Q: What does r2SCAN+U shifted to the HSE06 gap give for K₄CeAc₃O₈ [R-3m, No. 166]?
A: The n(E ⊥ c) at 589 nm is 1.87 and the real part of the refractive index for E ∥ c at 589 nm is 1.78.

Task: estimate the r2SCAN+U shifted to the HSE06 gap result for CaNiF₅ [C2/c, No. 15].
Answer: real part of the refractive index for E ∥ c at 589 nm 1.51, real part of the refractive index for E ∥ b at 589 nm 1.60 and RI (589 nm, ⊥ bc plane) 1.63

Task: estimate the r2SCAN+rVV10 shifted to the HSE06 gap result for C₈H₄Br₂O₂ [C2/c, No. 15].
Answer: real part of the refractive index for E ∥ b at 589 nm 1.63, index of refraction at 589 nm along a principal axis tilted 40° from a 1.87 and refractive index (589 nm, 14° from c) 2.02

Q: What does r2SCAN+U shifted to the HSE06 gap give for SnV₂(P₂O₇)₂ [P1, No. 1]?
A: The refractive index at 589 nm in a direction 38° from the b axis is 1.76, the index of refraction at 589 nm along a principal axis tilted 52° from a is 1.80 and the refractive index (589 nm, 47° from c) is 1.83.

Task: estimate the r2SCAN shifted to the HSE06 gap+SOC result for PaHTeS [R3m, No. 160].
Answer: n(E ⊥ c) at 589 nm 4.79 and real part of the refractive index for E ∥ c at 589 nm 3.72

Task: estimate the r2SCAN shifted to the HSE06 gap result for Ag₂FeGeSe₄ [Pmn2₁, No. 31].
Answer: refractive index at 589 nm for light polarized along a 3.31, real part of the refractive index for E ∥ b at 589 nm 3.34 and real part of the refractive index for E ∥ c at 589 nm 3.05

Task: estimate the r2SCAN+rVV10 shifted to the HSE06 gap result for FrEuBr₃ [Cmcm, No. 63].
Answer: refractive index at 589 nm for light polarized along a 1.80, real part of the refractive index for E ∥ b at 589 nm 1.75 and real part of the refractive index for E ∥ c at 589 nm 1.78

Task: estimate the r2SCAN+rVV10 shifted to the HSE06 gap result for Cs3InSe3 [C2/m].
Answer: refractive index (589 nm, 36° from c) 2.06, real part of the refractive index for E ∥ b at 589 nm 2.15 and index of refraction at 589 nm along a principal axis tilted 49° from a 2.18